Calculated properties

Formula  Space group  Case  Method  Remark  Result
bare Cu(111) surface  -  reaction [C6H4N3]* + Ru(tmm)(CO)3 → [C6H4N3]Ru(tmm)(CO)2* + CO (Ru(tmm)(CO)3 = tricarbonyl(trimethylenemethane)ruthenium) at a full inhibitor layer of benzotriazole (bound by benzotriazole → C6H4N3* + ½ H2; 4.7 per nm²), 1.48 nm² cell, gas at 10 Pa  transition-state theory on optB88-vdW//r2SCAN+rVV10  not checked against measurements; from a constrained structure, not a true saddle; with estimated vibrations  log10 k$_{fwd}$ (k$_{fwd}$ in s⁻¹, adsorbed reactant) at 250 °C -25.4
cluster of 6 Cu atoms on freestanding single-layer MoS$_{2}$ with one S vacancy per 16 top-layer S sites  -  unreacted with the surface  r2SCAN+rVV10  this method missed its lab check; the flat form isn't level  energy of the heaped or upright form less the flat-lying form -1.33 eV
pristine m-HfO$_{2}$(001)  -  ordered monolayer of the alcohol C12H26O (R-OH → RO* + H*, R = dodecyl, H* on a surface anion)  BEEF-vdW on rev-vdW-DF2 geometries  this kind of calculation missed its lab check; at one density or more, includes a rearrangement of the surface  optimal packing density in terms of energy per molecule, comparing 2.53 and 3.79 2.53 molecules/nm²
IrI2 on Ir(111)  -  -  rev-vdW-DF2  this method missed its lab check  formation energy, ΔE$_{form}$, using solid Ir, HI gas and H$_{2}$ gas as references -2.25 eV
reaction Mo(N(CH3)2)4* → Mo(CH3NCH2)(N(CH3)2)3* + H* on Mo(110) precovered with 1.7 N(CH3)2 per nm²  -  1.75 nm² cell  harmonic transition-state theory on RPBE//rev-vdW-DF2  may be too fast, as any rise to the separated fragments isn't counted  log10 of the reactive sticking coefficient at 300 °C, neglecting site blocking by the layer -14.5
α-Al$_{2}$O$_{3}$  R-3c, #167  W on the Al site, in its lowest form at each charge  r²SCAN  the supercell may bias an open shell's anisotropy; not checked against measurements  biaxial strain coefficient of the formation energy, (001) plane, tensile strain positive, charge state q = 0 -266 meV/%; strain derivative of the defect formation energy under uniaxial tension along [100], charge state 0 -94 meV/%
amorphous SiO$_{2}$ substrate (OH density 4.1/nm²) after the Mo(NtBu)2(NMe2)2 precursor chemisorbs on O-H* and loses one amido ligand as dimethylamine to leave O-Mo(NtBu)2(NMe2)*  -  reaction Mo(NtBu)2(NMe2)* + H2 → MoH(NtBu)(NHtBu)(NMe2)*, 1.45 nm² cell, gas at 10 Pa  transition-state theory on r2SCAN+rVV10  not checked against measurements; one patch of a glass that a learned potential made; the product can fall back, so it assumes a further step that takes 1 s; the slab has a lower form; with estimated vibrations  log10(net TOF / s⁻¹) at 150 °C, without competing reactions -15.6; log10(net TOF / s⁻¹) at 250 °C, without competing reactions -14.8; log10(net TOF / s⁻¹) at 350 °C, without competing reactions -14.3; log10(net TOF / s⁻¹) at 450 °C, without competing reactions -13.9
low-density amorphous InGaZnO$_{4}$ (4.75 g/cm³)  -  O atom (bonded to 2 In and 1 Zn; 3.17 Å from the defect) at interstitial H (charge -1; as H on metal; nearest metals In at 1.7 Å, Zn at 3.2 Å, Ga at 3.4 Å, Ga at 3.7 Å and Zn at 3.8 Å)  r²SCAN  not checked against measurements; a learned potential made the glass; usually not the lowest form at this charge; without the cell's charged background, about 0.2 eV higher per unit of positive charge; with the core hole its sign may differ  O 1s binding energy shift in the initial-state approximation, relative to the O mean in the pristine film -0.38 eV; initial-state O 1s core-level binding energy shift relative to the same atom in the defect-free structure 0.09 eV
otherwise clean GaP(001)-2×4 with mixed dimers  -  reaction H* + H* → H2(g) (recombinative desorption) at the two atoms of one dimer (Ga-H and P-H), 2.36 nm² cell  HSE06-D3(BJ)//r2SCAN+rVV10  r2SCAN+rVV10 missed its lab check on barriers; a higher saddle may lie on the way; the surface rearranged as it relaxed  ΔE‡ 1.44 eV; backward barrier from the adsorbed products 0.90 eV
γ-TiH  P42/mmc  -  r²SCAN  the lattice has imaginary phonons at 295 K in one or more functionals  cell length a 2.947 Å; c 4.558 Å
KCu4As2  R-3m  r2SCAN structure  HSE06 + Boltzmann transport with a constant mean free path  the same calculation in r2SCAN missed its lab check; the mean Hall coefficient's sign depends on the scattering that is assumed; so anisotropic that a polycrystal's value can lie far from the mean; numerically unsure, as it hardly conducts in one direction  ordinary low-field Hall coefficient R$_{H}$ for B ∥ a at 295 K (negative for electrons) 12.5 ×10⁻¹⁰ m³/C; low-field ordinary Hall coeff. (295 K, B ∥ c, n-type negative) 5.89 ×10⁻¹⁰ m³/C; ordinary Hall coefficient R$_{0}$ in the weak-field limit at 295 K, averaged over directions (negative for electron-like carriers) 10.3 ×10⁻¹⁰ m³/C
TiAlN$_{2}$ (titanium aluminum nitride)  I4$_{1}$/amd, #141  Co at an interstitial site, an ordered alloy  PBEsol on r2SCAN geometries  not checked against measurements  solution energy of Co relative to bulk Co 5.96 eV